Be2I3Br (space group P2_1) / HSE / calculated electronic band gap: 5.21 eV
NbIBr3 (space group P-1) / DD-r2SCANH with spin-orbit coupling / calculated electronic band gap: 1.56 eV
Be3CrN4 (space group Pmn2_1) / HSE / calculated electronic band gap: 2.88 eV
MnFeCl4 (space group P-421m) / r2SCAN+U / calculated electronic band gap: 3.16 eV
BaCa2Sb2 (space group I4/mmm) / HSEsol / calculated electronic band gap: 0.45 eV
KBaCd3As3 (space group P4/nmm) / r²SCAN / calculated electronic band gap: 0.54 eV
UNCl3 (space group Cmcm) / HSE / calculated electronic band gap: 2.67 eV
Rb5K2Pb8 (space group R-3m) / r²SCAN / calculated electronic band gap: 0.00 eV
Li2CrMn3As3 (space group C2/m) / r²SCAN / calculated electronic band gap: 0.57 eV
cubic perovskite cesium cadmium fluoride / HSE / calculated electronic band gap: 5.46 eV
Li3AlS3 (space group C2/m) / HSE / calculated electronic band gap: 4.60 eV
Ba3Fe3O7 (space group P4/mmm) / r2SCAN+U / calculated electronic band gap: 0.44 eV
Na2ZnCo2O5 (space group P-3) / r²SCAN / calculated electronic band gap: 0.00 eV
Li3YO3 (space group Pm-3m) / HSE / calculated electronic band gap: 3.33 eV
LiCd2AlS4 (space group I-4) / HSEsol / calculated electronic band gap: 3.40 eV
NaAgTe (space group Pnma) / HSEsol / calculated electronic band gap: 1.18 eV
LiClO4·H2O (space group P1) / GW (G0W0@r2SCAN) / calculated electronic band gap: 10.31 eV
NaLaTe4 (space group P4/nbm) / HSE / calculated electronic band gap: 0.86 eV
Sr3SbCl3 (space group Pm-3m) / HSEsol / calculated electronic band gap: 2.30 eV
Li4PdBr2 (space group R-3m) / optB86b-vdW / calculated electronic band gap: 0.80 eV
Th(SO4)(SeO4) (space group I-4m2) / r²SCAN / calculated electronic band gap: 4.52 eV
LaIrF6 (space group R-3m) / HSE / calculated electronic band gap: 4.51 eV
Al(OH)F2 (space group P1) / HSE / calculated electronic band gap: 8.13 eV
LiAg3O2 (space group Ibam) / TASK / calculated electronic band gap: 1.43 eV